r²SCAN molecular dynamics predicts that the recoil ejection of AlCl from the surface of initially bare Al(110), then modified (added Cl: 1.1 per nm²) (kick along the outward normal to the group fragment of 1 Al and 1 Cl as a whole, which has 7 Al-Al bonds to the surface and whose Al lies 2.15 Å below the highest atom, 0.90 nm² cell at 0 K) (remark: this method missed its lab check on differences between elements' cohesive energies; the threshold for a recoil of one of its atoms alone could be quite different) has a minimum recoil kinetic energy needed to escape the surface of 2.65 eV and a ratio of the recoil energy threshold to the removal energy with atoms held fixed of 1.10.
HISS predicts that a nearest-neighbor C_i–H_i pair in 4H-SiC (total magnetic moment 0 μB for q = +1 and 1 μB for q = 0) (remark: such barriers missed their lab check, and real ones can be far lower) has a classical e⁻ capture barrier (CCD curve crossing, q_initial = +1) of 1.30 eV, a Marcus electron-capture barrier, q = +1 of 1.26 eV, an Eb,p (classical, CC diagram, q = 0 before capture) of 0.60 eV and a Marcus hole-capture barrier, q = 0 of 0.50 eV.
r²SCAN gives tetragonal (P42/nmc) ZrO2 with Mg on 6.25% of the cation sites and Mo on 6.25% of the cation sites (stress-free, one quasi-random Zr28Mg2Mo2O64 cell) (remark: not checked against measurements) a pseudocubic short-axis length of 5.089 Å, a middle pseudocubic lattice parameter of 5.108 Å and a largest of the three pseudocubic cell lengths of 5.229 Å.
HISS predicts that interstitial oxygen near the interface between amorphous Al2O3 and the underlying amorphous InGaZnO4 (4.1 Å into the amorphous InGaZnO4 from interface 2, bonded to 1 Ga + 1 O + 1 Zn at charge 0, bonded to 1 Al + 2 In + 1 Zn at charge -2, Fermi level at the VBM of amorphous InGaZnO4, against O2 molecules) (remark: one site in one model; not checked against measurements) has a ΔHf (q = 0) of 1.10 eV.